Computed values

crystal	space group	theory	result	measured
ordered CoGe0.5Si0.5S3	P4_2cm	r²SCAN	average volume per atom 21.1 Å^3/atom	-
Cs2GaIO6	P-3m1	r2SCAN+rVV10	average volume per atom 18.3 Å^3/atom	-
Y2RbSbS5	P2_1/c	HSE06	theoretical band gap 2.39 eV	-
MoSeO5	Cm	r2SCAN+U	theoretical minimum direct band gap 2.64 eV	-
manganese pyroantimonate (Mn2Sb2O7)	Fd-3m	r²SCAN	magnetic moment 0.00 μ_B/atom	-
lithium manganese(III) oxide (LiMnO2)	P2_1/c	r2SCAN+U	magnetic moment 0.00 μ_B/atom	-
Ti2ON	R-3m	PBE	volumetric mass density 5.31 g/cm³; cohesion energy 6.85 eV atom⁻¹; N(E_F) 0.44 per eV per atom	-
barium titanate (BaTiO3)	P-3m1	r²SCAN	heat of formation -3.37 eV atom⁻¹	BaTiO3 (P4mm): formation enthalpy -1659.8 kJ/mol (298 K)